According to DFT-r2SCAN, C15 Pt2Ca [Fd-3m] has a DOS at EF with SOC of 0.69 per eV per atom and a cohesive energy with SOC of 5.13 eV per atom.

According to DFT-HSE06, cubic YbAgRb2Cl6 [Fm-3m] has a largest magnitude of the magnetisation integrated over one Yb-centred atomic sphere of 0.98 Bohr magnetons.

According to r2SCAN+rVV10, SrGeS3 [C2/m] has a C11 of 55.7 GPa, a C12 of 28.3 GPa, a C13 of 32.5 GPa, a C22 of 90.8 GPa, a C23 of 31.5 GPa and a C33 of 57.1 GPa.

At the DFT-r2SCAN level, orthorhombic PtNb2Ti3 [Cmmm] shows a Drude plasma frequency of 4.02 eV, a root-mean-square Fermi velocity of 3.13 ×10⁵ m/s, a ρ·λ of 10.4 ×10⁻¹⁶ Ω m², a minimum plasma frequency of 3.83 eV, a ħω_p (max) of 4.14 eV and a product of bulk resistivity and mean free path (ρ0λ) along the optimal axis of 9.58 ×10⁻¹⁶ Ω m².

At the r2SCAN+U level, trigonal IrNiSrO6 [P312] shows an energy above the convex hull of 54 meV per atom, a ρ_calc of 6.13 g/cm³ and a SOC-corrected formation energy of -1.409 eV per atom.

According to DFT-r2SCAN, cubic Pd3LaO4 [Pm-3n] has a 2p orbital population per O atom (occupied states) of 4.8 and an occupied O 2p band center relative to the Fermi level of -5.27 eV.

According to r2SCAN+rVV10, tetragonal BiCa2BaAs [P4mm] has an arsenic electric field gradient (Vzz) of 5.11 ×10²¹ V/m², an As quadrupolar asymmetry parameter ηQ of 0.00, a magnitude of CQ(As) of 38.4 MHz and a highest As NQR frequency of 19.2 MHz.

At the DFT-r2SCAN level, monoclinic RhRuLa4 [P21/c] shows a ruthenium electric field gradient (Vzz) of 2.51 ×10²¹ V/m², a Ru quadrupolar asymmetry parameter ηQ of 0.41, a magnitude of CQ(Ru) of 28.0 MHz, a highest Ru NQR frequency of 8.14 MHz, a rhodium electric field gradient (Vzz) of -4.31 ×10²¹ V/m² and a Rh quadrupolar asymmetry parameter ηQ of 0.61.

According to DFT-r2SCAN, tetragonal Ga2Rh4FeMg [P4/mmm] has a C11 of 338 GPa, a C12 of 116 GPa, a C13 of 135 GPa, a C33 of 307 GPa, a C44 of 112 GPa and a C66 of 85.8 GPa.

At the r2SCAN+rVV10 shifted to the HSE06 gap level, triclinic C11H10CdN2O5 [P-1] shows a n(589 nm) at 49° from the b axis of 1.54, a n(589 nm) at 44° from the a axis of 1.90 and an index of refraction at 589 nm for light polarized 13° from the c-axis of 1.93.

At the r2SCAN+rVV10 shifted to the HSE06 gap level, tetragonal Cd2KCs2Br7 [I4/mmm] shows a refractive index at 589 nm (E ⊥ c) of 1.88 and a nc(589 nm) of 1.89.

According to DFT-r2SCAN, monoclinic Ga3MnSc3 [C2/m] has a net magnetization of 0.25 T and a DOS spin polarization at EF of -10 %.